First-principles data

- Gd3NbO7 (space group Cmcm): DFT (r2SCAN) energy of formation -3.6 eV/atom
- hexagonal PtRu$_3$ (space group No. 187): DFT (r2SCAN) logarithmic mean energy of the phonons that couple in r2SCAN 19.0 meV, London penetration depth without defects in r2SCAN 34 nm, coherence length without defects in r2SCAN 1323 nm, product of λ and the phonons' mean square energy in r2SCAN 181 meV²
- hexagonal ClFe$_2$Lu$_2$ (space group No. 194): DFT (r2SCAN) density 8.39 g/cm³, energy above competing phases 98 meV/atom, cohesive energy 4.48 eV/atom, states at Fermi level 0.34 per eV per atom
- orthorhombic ClK$_3$Te (space group No. 62): r²SCAN+rVV10 energy of formation -1.6 eV/atom
- triclinic FeN$_2$Sr$_2$ (space group No. 2): DFT (r2SCAN) shear modulus 33 GPa, Young's modulus 87 GPa
- CuPN2 (space group I-42d): a photovoltaic cell's simulation (drift-diffusion, with HSE06's gap and AMSET on r²SCAN's bands) cell efficiency in sunlight 0.1 %, fill factor in sunlight 73 %, short-circuit current per watt in sunlight 1 mA/W, open-circuit voltage in sunlight 2.20 V
- monoclinic AgCr$_5$S$_8$ (space group No. 11): DFT (r2SCAN) bulk modulus 65 GPa
- monoclinic CaLaO$_4$ (space group No. 8): r²SCAN+rVV10 volume 15 Å³/atom